| compound | space group | system | theory | remark | result |
|---|---|---|---|---|---|
| Mo<sub>3</sub>Si | Pm-3n | yttrium on the molybdenum site | r²SCAN | not checked against measurements | solution energy (against bulk Y and bulk Mo) 1.77 eV |
| [Cu(C<sub>3</sub>H<sub>5</sub>O<sub>3</sub>)(H<sub>2</sub>O)<sub>2</sub>] in water | - | distorted T-shaped, singlet, ligand bound by 1 carboxyl O, protonated at alcohol O; ligand, in any protonation state: L-lactate | ωB97M-V/SMD//B3LYP-D4 with no outer waters | - | HOMO energy -8.655 eV; LUMO energy (may be a diffuse state) 0.580 eV; continuum solvation energy -96.7 kJ/mol; dipole moment 11.53 D |
| alpha-Al<sub>2</sub>O<sub>3</sub> | R-3c | nitrogen at an interstitial site, defects of charge +3 at 1×10²⁰ cm⁻³, no scattering by free electrons or holes, mean over crystal directions | r²SCAN + T-matrix and Boltzmann transport | this method missed its lab check on dopants that give free carriers; the defect's scattering is probably a little low | reduction of the lattice thermal conductivity at 300 K 28 %; added thermal resistivity at 300 K 9.9 m K/kW |
| the reaction CH3OH* → CH3* + OH* on Mo(110) precovered with 1.7 C6H6 per nm² | - | 1.75 nm² cell | harmonic transition-state theory on rev-vdW-DF2 | this method missed its lab check on clean surfaces' barriers; the program warned about an electronic state; any barrier to entering the layer is left out | log10 of the reaction probability per collision from the gas (300 °C, if the layer doesn't block it) -3.9 |
| Si<sub>0.5</sub>Ge<sub>0.5</sub>(100) surface with OH bound to the Si atom and H to the Ge atom of each dimer, on alternating sides of the row | - | F atom (in F6Mo; bonded to Mo; accepting an H bond from O; one of 5 alike) of reacted MoF6 (split into F5Mo (on Ge) and F (on Si)), at a coverage of 0.82/nm² | PBEsol ΔSCF on r²SCAN+rVV10 geometries | not checked against measurements; one random arrangement of the alloy; other products may be lower; less sure, as electrons probably drifted into a level that the hole pulls down | core-level F 1s binding-energy shift (relative to F bonded to Mo in gaseous MoF6) -4.25 eV |
| α-cristobalite SiO<sub>2</sub>(101) surface with 4.9 single silanol groups per nm² | - | band of the Si-O stretch of OH bonded to Si (mixed with the motion of the slab's own bonds; the lower in wavenumber of 2 such; one mode per cell) at the reacting site before the step O-HfCl3* + H2O2 → O-HfCl2(OOH)* + HCl (earlier: HfCl4 binds at O-H and loses Cl as HCl), 1.6 nm² supercell | rev-vdW-DF2 | - | mean length of the stretching bonds 1.647 Å |
| an extra Nb atom in amorphous Ni60Nb40 | - | relaxed from the largest voids, mean over sites | r²SCAN | this method missed its lab check; a learned potential made the glass; single hops understate the barrier to diffusion | barrier of the easiest single hop 1.43 eV |
| reaction Ni(tmeda)(C<sub>2</sub>H<sub>5</sub>)Cl* + H* → Ni(tmeda)Cl* + C<sub>2</sub>H<sub>6</sub>* on Ni(111) | - | tmeda: tetramethylethylenediamine | rev-vdW-DF2 | this method missed its lab check; the barrier may be far too high, as the path may not begin at the reactant's lowest pose; only an estimate, as no saddle converged; further bonds break past the saddle | activation barrier from the separately adsorbed reactants 0.50 eV |
| reaction Al(N(CH3)2)* → Al* + N(CH3)2* on Al-terminated D023-ZrAl3(110) | - | - | r²SCAN+rVV10//rev-vdW-DF2 | this method puts whole depositions too far uphill | reaction energy (each species adsorbed separately) -0.60 eV |
| amorphous In-Ga oxide (In:Ga = 1:5) | - | Ga atom (bonded to 4 O; 3.47 Å from the defect) at an O vacancy (charge +2; the missing O was bonded to 3 Ga; nearest metals Ga at 1.9 Å, Ga at 1.9 Å, Ga at 2.0 Å, Ga at 3.5 Å and Ga at 3.6 Å) | HSE06 on r²SCAN geometries | such values missed their lab check; a learned potential made the glass | quadrupole coupling C_Q of ⁷¹Ga -14.2 MHz |
| zircon-type O<sub>4</sub>SiZr | - | phosphorus on the silicon site next to fluorine on the oxygen site, charge +1, spin 1/2, about Cs symmetry, nucleus: Si with 4 O at 1.63 to 1.65 Å, 2.72 Å from the atom with the most spin | HSE06 | this charge is never the stable one; the isotropic part lacks core polarization | principal ²⁹Si hyperfine value (smallest in size) 14.4 MHz; principal ²⁹Si hyperfine value (middle in size) 17.3 MHz; principal ²⁹Si hyperfine value (largest in size) 17.5 MHz |
| Ge:Ti (Fd-3m, [Ti] = 6.8×10²⁰ cm⁻³, 1.56% of Ge sites) | - | periodic dopants in charge state q = 0, undoped lattice parameters from r2SCAN, w/o SOC, CB edge taken as E<sub>c</sub>(L) | HSE06 on r²SCAN geometries | not checked against measurements | shift on doping of the lowest level into which the conduction band edge splits -0.029 eV; spectral weight of the lowest level into which the conduction band edge splits 7 %; shift on doping of the second-lowest level into which the conduction band edge splits 0.034 eV; spectral weight of the second-lowest level into which the conduction band edge splits 70 %; shift on doping of the third-lowest level into which the conduction band edge splits 0.311 eV; spectral weight of the third-lowest level into which the conduction band edge splits 10 % |
| dissociation of adsorbed Al(CH<sub>3</sub>CH(CH<sub>2</sub>)CH<sub>3</sub>)(cyclopentadienyl) into adsorbed Al(CH<sub>3</sub>CH(CH<sub>2</sub>)CH<sub>3</sub>) and adsorbed cyclopentadienyl on the Al-terminated (100) surface of NiAl | - | - | harmonic transition-state theory on RPBE//rev-vdW-DF2 | no saddle, as the path falls straight to the products | log10 of the backward rate constant in s⁻¹ (300 °C, per site at unit coverages) 0.3 |
| cubic Y2O3 | Ia-3 | Zn on Y's site, on the Y site with 6 O neighbours at a mean 2.28 Å, net spin 1 μB at charge 0 and 0 μB at charge -1 | DD-r²SCAN | the same atoms are lower as another defect; such values missed their lab check | relaxation energy (charge 0, from the geometry of charge -1) 1.21 eV; Huang Rhys factor (charge 0, from the geometry of charge -1) 33; effective phonon energy (charge 0, along the 0/-1 configuration coordinate) 32 meV; relaxation energy (charge -1, from the geometry of charge 0) 1.34 eV; Huang Rhys factor (charge -1, from the geometry of charge 0) 35; effective phonon energy (charge -1, along the 0/-1 configuration coordinate) 34 meV |
| gaseous Ni(CO)2(OH2) | - | name: aquadicarbonylnickel | binary-encounter-Bethe (BEB) theory on G0W0 levels//ωB97X-D3(BJ) | not checked against measurements | total electron-impact ionization cross section at 8 eV 0.139 Å²; total electron-impact ionization cross section at 10 eV 0.768 Å²; total electron-impact ionization cross section at 12 eV 1.36 Å²; total electron-impact ionization cross section at 15 eV 2.16 Å²; total electron-impact ionization cross section at 20 eV 4.45 Å²; total electron-impact ionization cross section at 30 eV 8.23 Å² |
| Si-I | - | selenium substitutional next to a platinum substitutional, charge 0, spin 1, about C3v symmetry, nucleus: Si with 4 Si at 2.36 Å, 7.7 Å from the atom with the most spin, mean of 6 alike | HSE06 | the ground state is unsure; sensitive to the k-mesh; rough, as it's sensitive to the k-mesh; the isotropic part lacks core polarization | isotropic ²⁹Si hyperfine coupling a -4.01 MHz; axial ²⁹Si hyperfine coupling b (A∥ = a + 2b) -0.81 MHz |
| process SiF<sub>3</sub>(SiF<sub>3</sub>) + H<sub>2</sub>O<sub>2</sub> → SiF<sub>3</sub>(OSiF<sub>3</sub>) + H<sub>2</sub>O in the aqueous phase | - | solutes in molecular (undissociated) form, 1 M in pure water, implicit solvation only | ωB97M-V/SMD//B3LYP-D4 | checked against only a few measurements | Gibbs energy of reaction at 25 °C -582.6 kJ/mol; electronic energy of reaction -598.9 kJ/mol |
| HfSi(s) formation via HfCl<sub>4</sub>(g) + 6 SiH<sub>2</sub>I<sub>2</sub>(g) → HfSi(s) + 3 SiI<sub>4</sub>(g) + 2 SiCl<sub>2</sub>(g) + 6 H<sub>2</sub>(g) | - | - | optB88-vdW//rev-vdW-DF2 | this method missed its lab check, putting depositions too far uphill | electronic reaction energy 3.67 eV; reaction free energy with each gas at 1 bar (200 °C) 1.65 eV; reaction free energy with each gas at 1 bar (300 °C) 1.29 eV; reaction free energy with each gas at 1 bar (400 °C) 0.91 eV |
| wurtzite AlN | - | titanium on the aluminum site next to silicon on the aluminum site, charge -1, C1 symmetry, local vibrational mode: the only one, mainly a stretch of N-Si | r²SCAN | - | share of the mode's kinetic energy (on an N 1.68 Å from the defect's Si) 0.70; share of the mode's kinetic energy (on the defect's Si) 0.22; angle of the motion from the c axis (for the defect's Si) 67 degrees |
| gas-phase insertion pathway from InCl<sub>3</sub> + SiHCl to In(SiHCl<sub>2</sub>)Cl<sub>2</sub> | - | - | ωB97X-D3(BJ) | - | In-Cl distance (reacting bond in the first reactant) 2.28 Å; In-Cl Mayer bond order (reacting bond in the first reactant) 1.06; Hirshfeld charge on the In in the first reactant 0.67 e |
| Si<sub>52</sub>N<sub>56</sub>H<sub>16</sub> model of Si-rich a-SiN:H with 13% hydrogen content | - | reaction Si-H + HCl → Si-Cl + H2 of one molecule with one Si-H bond, typical Si–H bond (1.49 Å), Si coordinated by 1 H + 1 N + 2 Si, leaving H bonded to 1 Si | PBE0-D3(BJ) on r²SCAN+rVV10 geometries | barely checked against measurements; the glass is a bond-switching model; probably about 0.2 eV too low, to judge by coupled cluster on molecules | transition-state energy (relative to the free gas and the empty glass) 1.32 eV; activation barrier (from the molecule's lowest state beside the bond) 1.50 eV |
| (100)-oriented orthorhombic Hf<sub>0.5</sub>Zr<sub>0.5</sub>O<sub>2</sub> on amorphous SiO<sub>2</sub> | - | O vacancy (charge +2; 4.5 Å into the orthorhombic Hf0.5Zr0.5O2 from the interface; nearest its centre are Zr at 2.2 Å, O at 2.3 Å and Hf at 2.4 Å) in a stack | PBEsol on HSE06 geometries | atoms' shifts narrowly missed their lab check; one small model of the interface; the alloy is an ordered stand-in; includes a wider rearrangement of the stack | initial-state Zr 3d binding-energy shift caused by the defect (one atom 2.2 Å from the defect's centre) 0.37 eV; initial-state O 1s binding-energy shift caused by the defect (one atom 2.3 Å from the defect's centre) 0.48 eV; initial-state Hf 4f binding-energy shift caused by the defect (one atom 2.4 Å from the defect's centre) 0.34 eV; initial-state O 1s binding-energy shift caused by the defect (one atom 2.4 Å from the defect's centre) 0.66 eV; initial-state Zr 3d binding-energy shift caused by the defect (one atom 2.5 Å from the defect's centre) 0.12 eV; initial-state O 1s binding-energy shift caused by the defect (one atom 2.5 Å from the defect's centre) 0.45 eV |
| O vacancy with 2 added H atoms near the amorphous HfO<sub>2</sub>/amorphous SiO<sub>2</sub> interface | - | within non-crystalline SiO<sub>2</sub>, 1.5 Å from interface no. 1 | HISS | one site in one model; a metastable level in HSE06; the same calculation in HSE06 missed its lab check | transition level above valence band of amorphous HfO2 (+2/+1) 4.88 eV |
| third transition state in the aqueous cleavage of the B-O bond of B(OH)2-OSi(OH)3 (a cluster model of borosilicate glass) by water | - | 2 further explicit waters, in pure water, associative path; at this point: H transfer | B3LYP-D4/C-PCM | - | B-O distance (bond to the leaving group) 1.587 Å; magnitude of the imaginary frequency 601 cm-1 |